[SOGGA11] K₂Cs₂TeSe [Imma, no. 74] (remark: doubtful: it relaxed to a cell whose proportions differ from the given one's by over 8%): average electron effective mass = 0.40 m₀
[r²SCANh] Hg₂CdS₃ [I4̄m2, no. 119], neutral Hg-on-S antisite defect (Hg_S) (next to 4 Hg), 30-atom supercell: calculated widest DOS gap near the Fermi level EF = 1.269 eV
[SG4] PbCdAsSb [Cc, no. 9]: V/N = 32.4 Å^3/atom
[DFT-r2SCAN] Bi₄Mg₅Sr [P3̄m1, no. 164], substitutional La impurity at the Sr site (La_Sr), 1/4 substitution: lattice constant a = 4.755 angstrom, unit-cell parameter c = 15.31 angstrom, mean distance between the dopant and its 6 nearest neighbours = 3.372 angstrom, per-atom volume change ΔV/V0 = -0.052 %